DFT results

| crystal | space group | case | theory | remark | result |
|---|---|---|---|---|---|
| Co₂PtNiCu₄ | P3m1 | - | HSE06 hybrid DFT | - | net magnetization 0.59 Bohr magnetons per atom |
| Ga₂Al₃N₅ | Imm2 | substitutional silicon impurity at the gallium site, on 1 of 10 sublattice sites | DFT-LDA | doubtful: it includes the strain energy of another functional's geometry | energy of substitution 0.07 eV |